Crystal  System  Functional  Remark  Average metal–H2O bond length of surface μ_1-H2O [angstrom]  Average Bader charge on surface H2O species coordinated to 1 metal atom [e]
substrate-free HfO2 film with a thickness of 6 cation layers, cut parallel to the (100) plane of the polar Pca21 crystal  polar axis [001], H2O-covered surfaces (2 H2O/25 Å² each)  r²SCAN+rVV10  not checked against measurements  2.30  0.02